Computed values

compound, symmetry, system, method, remark, result
Bi2S3Sb2, "R-3m, no. 166", "neutral S_Sb, calculated in a cell of 28 atoms", r2SCAN+D3(BJ), -, mean radial displacement of the defect's first coordination shell (positive outward) 0.046 Å; maximum atomic displacement in the host lattice 0.139 Å
Al3Co2Cu, "P4/mmm, no. 123", "(101)-oriented surface, d_slab = 8.1 Å", MS1, "doubtful: the cells may be in different spin or electronic states, so their differences needn't come from the stated change", D(E) averaged from about 0.2 eV below to about 0.2 eV above EF 0.328 states/eV per atom
Ga2AlPAs2, Imm2, -, PET-OMat-S (machine-learned potential), without LO-TO splitting, highest optical phonon frequency at Γ 403 cm⁻¹
Mg2InN, R-3m, "(11-20) surface, 4.8 Å film", r2SCAN+D3(BJ)-ATM, -, electron work function 4.1 eV
YSc2ZrSb2, I4mm, "Nb substituting for Zr, 1 in 5", PBEsol, -, substitutional energy 1.4 eV
ordered Mg0.2Hg0.4Zn0.4Se, "I-4m2, no. 119", "Cd_Mg, 1 out of 5", HSE06, -, calculated largest spacing between adjacent energy levels near the Fermi level 1.262 eV; calculated HOMO-LUMO energy gap ΔEHL 1.262 eV
GeNSc2, "R-3m, no. 166", -, PBEsol, -, D(E) averaged from about 0.4 eV below to about 0.4 eV above EF 0.291 states/eV per atom
Al4O7Sr, "C2/c, no. 15", "Au_Al (site 1 of 2), 1 out of 8", HSE06, -, "a 13.40 Å; unit-cell edge length b 9.151 Å; c lattice constant 5.523 Å; doped-site bond distance d_avg, averaged over the 4 nearest neighbours 2.023 Å; lattice volume change on a per-atom basis 1.661 %"
WO3, Pm-3m, "Ni substituting for W, 1 in 8", r2SCAN+rVV10, -, substitutional energy 10.8 eV
AlInSrTe4, -, "thin film exposing the (100) face, approximately 12 Å thick, indexed in the unit cell of the ordered structure", v2-sregTM, -, E_vac − E_VBM 5.6 eV
Hf2NbSe2Te4, P3m1, -, r2SCAN+D3(BJ)+SOC, -, D(E) averaged from about 0.4 eV below to about 0.4 eV above EF 0.345 states/eV per atom
Hf2MoPtSi2, "Pmn2_1, no. 31", -, optB88-vdW, -, D(E) averaged from about 0.4 eV below to about 0.4 eV above EF 0.552 states/eV per atom